First-principles data

According to rev-vdW-DF2//r2SCAN+rVV10, the reaction O-H* + SiMe2Cl2 → O-SiMe2Cl* + HCl (SiMe2Cl2 = dichlorodimethylsilane) on amorphous SiO<sub>2</sub> with 4.1 OH per 100 Å² of surface (1.45 nm² cell) (remark: r2SCAN+rVV10 missed its lab check on barriers; one patch of a glass that a learned potential made; the reference surface relaxed to a lower form; the slab has a lower form) has a transition-state energy referenced to the reactants at infinite separation of 0.29 eV.
According to optB88-vdW//r2SCAN+rVV10, the reaction [C6H17NSi2]H* + Ru(EtCp)2 → [C6H17NSi2]Ru(EtCp)* + EtCpH (Ru(EtCp)2 = bis(ethylcyclopentadienyl)ruthenium) at a full inhibitor layer of hexamethyldisilazane (bound by SiMe3(NHSiMe3) → Si2C6H18N* + ½ H2; 1.9 per nm²) on bare Ru(0001) slab (1.57 nm² cell) (remark: not checked against measurements) has a transition-state energy referenced to the reactants at infinite separation of 2.01 eV, an activation barrier from the adsorbed state of 2.92 eV, an energy change of reaction from isolated reactants to adsorbed products of 1.32 eV and a reaction energy to the fully separated products, referenced to the separated reactants of 2.36 eV.
According to rev-vdW-DF2//r2SCAN+rVV10, the reaction [C5H7O2]* + RuCp2 → C5H5* + [C5H7O2]Ru(C5H5) (RuCp2 = bis(cyclopentadienyl)ruthenium) at a full inhibitor layer of acetylacetone (enol) (bound by Hacac + NH2* → C5H7O2* + NH3; 3.4 per nm²) on amorphous Si<sub>3</sub>N<sub>4</sub> film surface with NH<sub>2</sub> and NH site densities of 4.3 and 4.3 nm⁻², respectively (1.16 nm² cell) (remark: not checked against measurements; from a constrained structure, not a true saddle; its edge-sharing tetrahedra may be unusually reactive; one patch of a glass that a learned potential made; the slab has a lower form) has a transition-state energy referenced to the reactants at infinite separation of 6.37 eV and an activation barrier from the adsorbed state of 6.92 eV.
According to r2SCAN on r2SCAN+rVV10 geometries, the reaction Ga-O + H2O → Ga-OH + H-O of one molecule with one Ga-O bond in a-Ga<sub>2</sub>O<sub>3</sub> (at one 1.79 Å bond picked for a low product, with the attacked Ga bonded to 4 O, and the leaving O to 2 Ga at an angle of 103° to the bond) (remark: barely checked against measurements; a learned potential made the glass; other bonds change too; probably about 0.2 eV too low, to judge by coupled cluster on molecules; the search is unsure in glasses with a metal; the attacked bond doesn't fully break) has a transition-state energy relative to the gas-phase molecule and pristine glass of -0.14 eV.
At the rev-vdW-DF2 on r2SCAN+rVV10 geometries level, the reaction Si-N + H2 → Si-H + H-N of one molecule with one Si-N bond in amorphous SiCN:H with a hydrogen content of 39 at.% (simulation cell Si<sub>36</sub>N<sub>22</sub>C<sub>28</sub>H<sub>54</sub>) (mean over 3 typical bonds) (remark: barely checked against measurements; the glass is a bond-switching model; probably about 0.2 eV too low, to judge by coupled cluster on molecules; at some sites a higher saddle may lie on the way) shows a transition-state energy relative to the gas-phase molecule and pristine glass of 2.31 eV and an energy barrier relative to the most stable pre-reaction complex at the bond of 2.38 eV.
At the r2SCAN+rVV10 level, the reaction Mo(PhEt)2 → Mo(PhEt)* + PhEt* (Mo(PhEt)2 = bis(ethylbenzene)molybdenum) at a full inhibitor layer of acetic acid (bound by AcOH → C2H3O2* + ½ H2; 5.6 per nm²) on clean (100) surface of TiN (1.78 nm² cell) (remark: not checked against measurements; from a constrained structure, not a true saddle; its electronic state is in doubt) shows a transition-state energy referenced to the reactants at infinite separation of 6.39 eV, an activation barrier from the adsorbed state of 6.99 eV and an inhibitor-induced shift in transition-state energy (inhibited minus uninhibited surface, each at its best site) of 6.42 eV.
At the optB88-vdW//r2SCAN+rVV10 level, the reaction O-H* + Hf(NMe2)4 → O-Hf(NMe2)3* + HNMe2 (Hf(NMe2)4 = tetrakis(dimethylamido)hafnium) at a full inhibitor layer of bis(dimethylamino)dimethylsilane (bound by SiMe2(NMe2)2 + H* → SiC4H12N* + C2H7N; 1.4 per nm²) on Cu2O(100) with 5.6 bridging OH per nm² (a model of copper's native oxide) (1.43 nm² cell) (remark: not checked against measurements; an unconfirmed saddle) shows a transition-state energy referenced to the reactants at infinite separation of -0.55 eV and an activation barrier from the adsorbed state of 0.58 eV.
According to optB88-vdW//r2SCAN+rVV10, the reaction [C6H5N]H* + Hf(NMe2)4 → [C6H5N]Hf(NMe2)3* + HNMe2 (Hf(NMe2)4 = tetrakis(dimethylamido)hafnium) at a full inhibitor layer of aniline (bound by aniline → C6H6N* + ½ H2; 2.0 per nm²), less one molecule per cell, on bare Co(0001) (1.47 nm² cell) (remark: not checked against measurements) has a transition-state energy referenced to the reactants at infinite separation of -0.77 eV, an activation barrier from the adsorbed state of 0.58 eV, an energy change of reaction from isolated reactants to adsorbed products of -1.70 eV and a reaction energy to the fully separated products, referenced to the separated reactants of -1.08 eV.
At the optB88-vdW//r2SCAN+rVV10 level, the reaction [C2H5O]* + Mo(CO)6 → [C2H5O]Mo(CO)5* + CO at a full inhibitor layer of ethanol (bound by EtOH → C2H5O* + ½ H2; 5.9 per nm²), less one molecule per cell, on bare Mo(110) slab (1.54 nm² cell) (remark: not checked against measurements; a structure isn't fully relaxed; from a constrained structure, not a true saddle; other bonds change too; the reference layer relaxed to a lower form; the true top may be higher) shows a transition-state energy referenced to the reactants at infinite separation of 1.03 eV and an activation barrier from the adsorbed state of 3.80 eV.
At the r2SCAN+rVV10 level, the reaction Ti-O + NH3 → Ti-NH2 + H-O of one molecule with one Ti-O bond in a-TiO<sub>2</sub> (at one 1.79 Å bond picked for a low product, with the attacked Ti bonded to 5 O, and the leaving O to 2 Ti at an angle of 138° to the bond) (remark: barely checked against measurements; a learned potential made the glass; other bonds change too; probably about 0.2 eV too low, to judge by coupled cluster on molecules; the search is unsure in glasses with a metal; the attacked bond doesn't fully break) shows a transition-state energy relative to the gas-phase molecule and pristine glass of 0.92 eV and an energy barrier relative to the most stable pre-reaction complex at the bond of 1.68 eV.
At the r2SCAN+rVV10 level, the reaction ZrCp(NMe2)3 → C11H22N3Zr* + H* (by C-H scission; ZrCp(NMe2)3 = (cyclopentadienyl)tris(dimethylamido)zirconium) at a full inhibitor layer of aniline (bound by aniline → C6H6N* + ½ H2; 2.0 per nm²) on bare W(110) (1.48 nm² cell) (remark: not checked against measurements) shows a transition-state energy referenced to the reactants at infinite separation of -0.54 eV, an inhibitor-induced shift in transition-state energy (inhibited minus uninhibited surface, each at its best site) of 2.98 eV and an energy change of reaction from isolated reactants to adsorbed products of -1.28 eV.
According to r2SCAN on r2SCAN+rVV10 geometries, the reaction Si-CH3 + HF → Si-F + CH4 of one molecule with one Si-CH3 bond in organosilicate glass (SiCOH) in porous form (methyl:Si = 2:3, cell formula Si<sub>27</sub>C<sub>18</sub>O<sub>45</sub>H<sub>54</sub>) (at one 1.84 Å bond picked for a low transition state, with the attacked Si bonded to O at 1.62, O at 1.62, O at 1.63 and C at 1.84 Å, and the leaving C to H at 1.09, H at 1.10, H at 1.10 and Si at 1.84 Å at angles of 110°, 111° and 111° to the bond) (remark: barely checked against measurements; the glass is a bond-switching model; probably about 0.2 eV too low, to judge by coupled cluster on molecules) has a transition-state energy relative to the gas-phase molecule and pristine glass of 1.36 eV and an energy barrier relative to the most stable pre-reaction complex at the bond of 1.72 eV.